When orthorhombic GeS (space group #62) is calculated with HLE16, the strong-absorption edge at α = 10 × 10⁴ cm⁻¹ is 2.480 eV, the reflectance at 589 nm is 31.64 %, the index of refraction at 589 nm is 3.572, the index of refraction at 193 nm is 1.596 and the absorption index k at 193 nm is 2.597. Measurements on it find a refractive index of 3.267 (at 589 nm).
When ordered CsTe$_{0.75}$Se$_{0.25}$ (space group #6) is calculated with HSE06, the strong-absorption edge at α = 10 × 10⁴ cm⁻¹ is 2.437 eV, the reflectance at 589 nm is 17.74 %, the index of refraction at 589 nm is 2.455, the absorption index k at 589 nm is 0.012, the index of refraction at 193 nm is 1.590 and the absorption index k at 193 nm is 1.468.
We ran r2SCAN on Pb$_{4}$SnSeTe$_{4}$ (space group #139) and found that its strong-absorption edge at α = 10 × 10⁴ cm⁻¹ is 1.337 eV, its reflectance at 589 nm is 62.98 %, its index of refraction at 589 nm is 6.092, its absorption index k at 589 nm is 3.941, its index of refraction at 193 nm is 1.266 and its absorption index k at 193 nm is 1.222.
We ran HSE06 on CsBrF6 (space group R-3m) (on the lattice of CsClF6) and found that its strong-absorption edge at α = 10 × 10⁴ cm⁻¹ is 5.263 eV, its reflectance at 589 nm is 5.840 %, its index of refraction at 589 nm is 1.637, its absorption index k at 589 nm is 0.000, its index of refraction at 193 nm is 1.043 and its absorption index k at 193 nm is 0.001.